First-principles data

Calculations on W3MoS8 in P-6m2 with r2SCAN+rVV10 and r2SCAN yield a longitudinal piezoelectric e constant maximised over direction of 0.04 C/m2, a maximum longitudinal piezoelectric strain coefficient of 0.2 pC/N, a maximum shear piezoelectric charge constant of 0.5 pC/N, a magnitude of dh of 0.0 pC/N, a longitudinal g_max of 1.9 mV m/N and a max. thickness-mode k² of 0.0 %.
Calculations on NbSe4Tl3 in I-43m with r2SCAN+rVV10 and r2SCAN yield a longitudinal piezoelectric e constant maximised over direction of 0.54 C/m2, a magnitude of dh of 0.0 pC/N, a longitudinal g_max of 324 mV m/N, a max. thickness-mode k² of 5.5 %, a largest thin-film piezoelectric coefficient e31,f of 0.90 C/m2 and a (e31,f²/ε)_max of 4.4 GPa.
With r2SCAN+rVV10 and r2SCAN, we obtain for HfZrSeS5 in Pm a longitudinal piezoelectric e constant maximised over direction of 0.32 C/m2, a maximum longitudinal piezoelectric strain coefficient of 3.0 pC/N, a maximum shear piezoelectric charge constant of 3.9 pC/N, a magnitude of dh of 2.7 pC/N, a longitudinal g_max of 31.8 mV m/N and a max. thickness-mode k² of 1.0 %.
With r²SCAN, we obtain for CdZn4S5 in P3m1 a longitudinal piezoelectric e constant maximised over direction of 0.20 C/m2, a maximum longitudinal piezoelectric strain coefficient of 3.5 pC/N, a maximum shear piezoelectric charge constant of 6.6 pC/N, a magnitude of dh of 0.7 pC/N, a longitudinal g_max of 44.9 mV m/N and a max. thickness-mode k² of 0.5 %.